{"compound": "monoclinic HfO2(-111) fluorinated to 18.3 F atoms/nm²", "system": "surface Hf atom (bonded to 3 F and 4 O, and to O of the adsorbate; 2.7 Å below the adsorbate-free surface's top heavy atom) beside adsorbed atomic O, coverage 0.76 per nm²", "method": "HSE06 ΔSCF on r2SCAN+rVV10 geometries", "remark": "its lab check passed, but had no case like this; the surface is metastable, as it has a lower form; its calibration, in a metal, may not carry over; a bond of the surface opens; less sure for a transition metal in a compound", "Hf 4f7/2 binding energy (referenced to the vacuum level of the adsorbate-free surface, calibrated to one measured line) [eV]": 24.76}